Simulation summary

Task: estimate the HISS result for O-deficient site (V_O) with added N close to the a-SiO₂/a-InGaZnO₄ interface (3.3 Å into the amorphous InGaZnO4 from interface 1) (remark: one site in one model; includes a wider rearrangement of the stack; a lower structure may be missing; the passivant doesn't stay bonded at the defect; an unsure charge correction; its depth differs with its charge; not checked against measurements).
Answer: energy of reaction for passivation, atoms referenced to N₂ molecules, Fermi energy at midgap of a-InGaZnO₄ (negative = exothermic) 0.79 eV and passivation reaction energy with NH₃ as source and 3/2 H₂ as by-product, EF at mid-gap of amorphous InGaZnO₄ (negative if exothermic) 2.02 eV

Task: estimate the HISS result for O-deficient site (V_O) with added N close to the a-HfO₂/a-InGa₃Zn₂O₈ interface (0.1 Å into the amorphous HfO2 from interface 2) (remark: one site in one model; the defect moves or rebonds away from this site; a lower structure may be missing; includes a wider rearrangement of the stack; its depth differs with its charge; not checked against measurements).
Answer: energy of reaction for passivation, atoms referenced to N₂ molecules, Fermi energy at midgap of a-InGa₃Zn₂O₈ (negative = exothermic) 1.69 eV and passivation reaction energy with NH₃ as source and 3/2 H₂ as by-product, EF at mid-gap of amorphous InGa₃Zn₂O₈ (negative if exothermic) 2.92 eV

Q: What does HSE06 give for O-deficient site (V_O) with added N close to the a-Al₂O₃/a-InGa₃Zn₂O₈ interface (1.1 Å into the amorphous InGa3Zn2O8 from interface 1) (remark: one site in one model; a lower structure may be missing; includes a wider rearrangement of the stack; an unsure charge correction; its depth differs with its charge; not checked against measurements)?
A: The energy of reaction for passivation, atoms referenced to N₂ molecules, Fermi energy at midgap of a-InGa₃Zn₂O₈ (negative = exothermic) is 1.63 eV and the passivation reaction energy with NH₃ as source and 3/2 H₂ as by-product, EF at mid-gap of amorphous InGa₃Zn₂O₈ (negative if exothermic) is 2.75 eV.

Task: estimate the r2SCAN result for O-deficient site (V_O) with added N close to the a-Al₂O₃/a-InGaZn₄O₇ interface (6.4 Å into the amorphous InGaZn4O7 from interface 1) (remark: one site in one model; a lower structure may be missing; not checked against measurements).
Answer: energy of reaction for passivation, atoms referenced to N₂ molecules, Fermi energy at midgap of a-InGaZn₄O₇ (negative = exothermic) 1.92 eV and passivation reaction energy with NH₃ as source and 3/2 H₂ as by-product, EF at mid-gap of amorphous InGaZn₄O₇ (negative if exothermic) 2.91 eV

Task: estimate the HSE06 result for O-deficient site (V_O) with added N close to the a-HfO₂/a-In₂O₃ interface (1.0 Å into the amorphous HfO2 from interface 1) (remark: one site in one model; a lower structure may be missing; includes a wider rearrangement of the stack; not checked against measurements).
Answer: energy of reaction for passivation, atoms referenced to N₂ molecules, Fermi energy at midgap of a-In₂O₃ (negative = exothermic) 0.71 eV and passivation reaction energy with NH₃ as source and 3/2 H₂ as by-product, EF at mid-gap of amorphous In₂O₃ (negative if exothermic) 1.82 eV